First-principles data

ferroelectric orthorhombic hafnia, O self-interstitial paired with substitutional Zr on the Hf site (O<sub>i</sub>–Zr<sub>Hf</sub>), charge +1, spin 1/2, about C1 symmetry, nucleus: O with 1 O at 1.31 Å, 1 Zr at 2.16 Å and 2 Hf at 2.19 to 2.84 Å, part of the defect, 1.31 Å from the atom with the most spin by HSE06 (remark: this charge is never the stable one; the electron may be partly the host's own) => atomic p spin population ρ<sub>p</sub> (PAW sphere) 0.299 electrons
sapphire (aluminum oxide), Al vacancy paired with substitutional Hf on the Al site (V<sub>Al</sub>–Hf<sub>Al</sub>), charge 0, spin 1, about C1 symmetry, nucleus: O with 4 Al at 1.85 to 2.10 Å, 5.55 Å from the atom with the most spin by HSE06 => atomic p spin population ρ<sub>p</sub> (PAW sphere) 0.124 electrons
monoclinic ZrO2 (P21/c), Os on Zr's site, charge +1, spin 3/2, about C1 symmetry, nucleus: O with 1 Os at 1.90 Å and 2 Zr at 2.12 to 2.23 Å, 1.9 Å from the atom with the most spin by HSE06 => atomic p spin population ρ<sub>p</sub> (PAW sphere) 0.127 electrons
wurtzite AlN (P63mc), Tc on Al's site, charge -1, spin 5/2, about C3v symmetry, nucleus: N with 3 Al at 1.84 to 1.85 Å and 1 Tc at 2.14 Å, 2.14 Å from the atom with the most spin by HSE06 => atomic p spin population ρ<sub>p</sub> (PAW sphere) 0.058 electrons